a 2-atom platinum nucleus on clean TiN(111) (Ti-terminated) (most favorable lying-down configuration) was studied in PBEsol (remark: includes a change of the slab's own moment; the slab's magnetism may be an artefact), where its shortest Pt-Pt distance within the cluster equals 2.91 Å, its shortest distance to a surface Ti atom equals 2.47 Å, its net Bader charge on the cluster equals -2.08 e, its net Hirshfeld spin moment on the cluster equals 0.0 μB and its adhesion energy against the free cluster frozen in this shape (positive if bound) equals 12.38 eV.
Pt_4 cluster adsorbed on Pt(111) (energetically best mounded or standing shape) was studied in r2SCAN+rVV10 (remark: the program warned about an electronic state), where its shortest Pt-Pt distance within the cluster equals 2.54 Å, its shortest distance to a surface Pt atom equals 2.59 Å, its net Bader charge on the cluster equals -0.02 e, its net Hirshfeld spin moment on the cluster equals 1.5 μB and its adhesion energy against the free cluster frozen in this shape (positive if bound) equals 9.44 eV.
a 4-atom Pt cluster on clean beta-phase Si$_{3}$N$_{4}$(0001) (energetically best mounded or standing shape) was studied in r2SCAN+rVV10 (remark: the surface is metastable, as it has a lower form), where its shortest Pt-Pt distance within the cluster equals 2.53 Å, its shortest distance to a surface N atom equals 2.01 Å, its net Bader charge on the cluster equals -0.89 e, its net Hirshfeld spin moment on the cluster equals 1.7 μB and its adhesion energy against the free cluster frozen in this shape (positive if bound) equals 11.66 eV.
a 5-atom Pt cluster on monolayer WS2 (lowest heaped or upright form) was studied in r2SCAN+rVV10, where its shortest Pt-Pt distance within the cluster equals 2.54 Å, its shortest distance to a surface S atom equals 2.16 Å, its net Bader charge on the cluster equals -0.05 e, its net Hirshfeld spin moment on the cluster equals 1.8 μB and its adhesion energy against the free cluster frozen in this shape (positive if bound) equals 5.25 eV.
Pt_5 on Si(111) terminated with 1 ML CH$_{3}$, counted as one CH$_{3}$ per top Si atom (energetically best mounded or standing shape) was studied in r2SCAN+rVV10, where its shortest Pt-Pt distance within the cluster equals 2.46 Å, its shortest distance to a surface H atom equals 1.77 Å, its net Bader charge on the cluster equals -0.22 e, its net Hirshfeld spin moment on the cluster equals 0.1 μB and its adhesion energy against the free cluster frozen in this shape (positive if bound) equals 2.04 eV.
Within r2SCAN+rVV10, a 5-atom Pt cluster on Ru(0001) (lowest heaped or upright form) is found to have a shortest Pt-Pt distance within the cluster of 2.63 Å, a shortest distance to a surface Ru atom of 2.54 Å, a net Bader charge on the cluster of -1.15 e, a net Hirshfeld spin moment on the cluster of 0.0 μB and an adhesion energy against the free cluster frozen in this shape (positive if bound) of 13.85 eV.
Within r2SCAN+rVV10, platinum cluster containing 2 atoms, supported on copper(100) (energetically best mounded or standing shape) is found to have a shortest Pt-Pt distance within the cluster of 2.35 Å, a shortest distance to a surface Cu atom of 2.43 Å, a net Bader charge on the cluster of -0.63 e, a net Hirshfeld spin moment on the cluster of 0.9 μB and an adhesion energy against the free cluster frozen in this shape (positive if bound) of 4.45 eV.